compound; symmetry; system; theory; remark; result
Ta2N; P-31m; dissolved Ag, rich limits set by the pure elements or spontaneous vacancies, ignoring other compounds; RPBE on r2SCAN geometries; the same calculation in r2SCAN missed its lab check; "equilibrium activation energy for diffusion by the Ta vacancy mechanism, relative to its most stable site (Ta-rich limit) 5.67 eV; N-rich equilibrium activation enthalpy of diffusion via V_Ta, with its most stable site as the zero of energy 4.49 eV"
tantalum monocarbide; Fm-3m, cubic; Ru solute, rich limits from the elemental reference phases or the onset of spontaneous vacancy formation, neglecting secondary compound phases; RPBE on r2SCAN geometries; the same calculation in r2SCAN missed its lab check; "equilibrium activation energy for diffusion by the Ta vacancy mechanism, relative to its most stable site (Ta-rich limit) 6.78 eV; Ta-rich equilibrium activation enthalpy of diffusion via V_C, with its most stable site as the zero of energy 5.15 eV; C-rich equilibrium activation enthalpy of diffusion via V_Ta, with its most stable site as the zero of energy 6.37 eV; equilibrium activation energy for diffusion by the C vacancy mechanism, relative to its most stable site (C-rich limit) 6.40 eV"